Computed values

formula & symmetry & case & method & result \\
\hline
Ge3N4 & P31c & - & SevenNet-0 (machine-learned potential) & cell volume per atom 13 Å^3/atom \\
ordered W$_{0.2}$Mo$_{0.8}$As$_{0.6}$P$_{0.4}$ & Cm & +2% biaxial strain in the (010) plane & GGA-PBE & lattice constant a 14.66 angstrom; lattice parameter b 3.253 angstrom; c lattice constant 6.762 angstrom; ρ 8.846 g/cm^3; ⟨d$_{NN}$⟩ 2.507 angstrom; shortest Mo–neighbor distance in the first coordination shell 2.484 angstrom \\